Simulation summary

thermal ALD of Mo on Mo(110) from MoO2(acac)2, then CO, doses: 10 Pa for 2 s then 100 Pa for 10 s, with 5 s purges, acac: acetylacetonate; a mean-field microkinetic model on RPBE//rev-vdW-DF2 (worse than guessing on published processes) (remark: this model missed its lab check; the model has no sink for the precursor's carbon, so any that stays limits growth; no growth of Mo, with solid C favoured; that may be false, as this functional puts deposition too far uphill); net Mo deposition per ALD cycle at 100 °C 0.00 atoms/nm²; net Mo deposition per ALD cycle at 200 °C 0.00 atoms/nm²; net Mo deposition per ALD cycle at 300 °C 0.00 atoms/nm²; net Mo deposition per ALD cycle at 400 °C 0.00 atoms/nm²
thermal ALD of Mo3Si on Si-terminated Mo3Si(110) from Mo((CH3)3CN)2(N(CH3)2)2, then SiH4, doses: 10 Pa for 2 s then 100 Pa for 10 s, with 5 s purges; a mean-field microkinetic model on rev-vdW-DF2 (worse than guessing on published processes) (remark: this model missed its lab check; growth from the precursor alone may be false; the model has no sink for the precursor's carbon, so any that stays limits growth; saturation is unsure, as dense layers rebuild the surface; no growth of Mo3Si, with solid Si3N4 favoured; that may be false, as this functional puts deposition too far uphill); net Mo deposition per ALD cycle at 100 °C 0.00 atoms/nm²; net Si deposition per ALD cycle at 100 °C 0.00 atoms/nm²; net Mo deposition per ALD cycle at 200 °C 0.0068 atoms/nm²; net Si deposition per ALD cycle at 200 °C 0.014 atoms/nm²
MoSi<sub>2</sub> thermal ALD (Mo((CH<sub>3</sub>)<sub>3</sub>CN)2(N(CH<sub>3</sub>)<sub>2</sub>)2/purge/Si<sub>3</sub>H<sub>8</sub>/purge) on tetragonal MoSi<sub>2</sub>(112) with Si termination, doses: 10 Pa for 2 s then 100 Pa for 10 s, with 5 s purges; a mean-field microkinetic model on rev-vdW-DF2 (worse than guessing on published processes) (remark: this model missed its lab check; growth from the precursor alone may be false; the model has no sink for the precursor's carbon, so any that stays limits growth; saturation is unsure, as dense layers rebuild the surface; no growth of MoSi2, with solid Si3N4 favoured; that may be false, as this functional puts deposition too far uphill); net Mo deposition per ALD cycle at 100 °C 0.00 atoms/nm²; net Si deposition per ALD cycle at 100 °C 0.00 atoms/nm²